With r2SCAN+rVV10, we obtain for Na3TaSe2S2 [Fmm2, #42] a S-site V_zz of -1.04 ×10²¹ V/m², an EFG asymmetry parameter η at the S site of 0.38, a size of the S NMR quadrupolar coupling C_Q of 1.74 MHz and a highest ν_NQR(S) of 0.892 MHz.
With r2SCAN+U+rVV10, we obtain for TlMnInBr4 [P2_1/m, #11] an absolute value of the spin moment μ_S at the Mn site (SOC included) of 4.38 μB.
Calculations on Rb2CaGeI6 [Fm-3m] with HSE06 yield a computed bandgap energy of 3.4 eV.
Calculations on Ti4Ru5Al [P4/mmm, #123] with r2SCAN yield a shear modulus of 118 GPa, a Young's modulus of elasticity of 301 GPa, a ν of 0.28, a density of 8.46 g/cm3, a K of 228 GPa and a universal anisotropy of 0.33.